crystal & case & functional & remark & result \\
\hline
gaseous SiF3(iPr-amd) & name: (N,N'-diisopropylacetamidinato)trifluorosilane & B2GP-PLYP-D3(BJ)//ωB97X-D3(BJ) & not checked against measurements & vertical ionization energy 8.61 eV; adiabatic ionization energy 8.26 eV \\
H-covered GaN(10-10) at a coverage of 18.3 H atoms/nm², starting from the clean surface & reaction H(g) → H(surface), 0.99 nm² cell & rev-vdW-DF2//r²SCAN+rVV10 & not checked against measurements; a rebuilt layer, which a real surface needn't reach & integral reaction energy at this coverage, averaged from zero coverage -2.94 eV \\
pristine (0001) surface of hexagonal La$_{2}$O$_{3}$ & ordered monolayer of the alcohol C4H10O (R-OH → RO* + H*, R = butyl, H* on a surface anion) & BEEF-vdW on rev-vdW-DF2 geometries & this kind of calculation missed its lab check; at one density or more, includes a rearrangement of the surface & most stable coverage by energy per molecule (among 2.99, 3.74 and 4.99) 3.74 molecules/nm² \\
amorphous oxide with a metal composition of In:Ga:Zn = 3:1:1 & O atom (bonded to 4 In; 3.60 Å from the defect) at an O vacancy with one H 2.7 Å away (charge -1; as H on metal; the missing O was bonded to 4 In; the metals nearest to the vacant site are In at 1.9 Å, In at 2.3 Å, In at 2.6 Å, In at 2.7 Å and In at 2.8 Å) & r2SCAN meta-GGA & such values missed their lab check; a learned potential made the glass; it may ionize in a larger cell; metals trap two of the electrons, and in HSE06 such forms are almost never as stable as charge +1 & C_Q(¹⁷O) -1.52 MHz; quadrupolar asymmetry parameter η$_{Q}$ 0.04 \\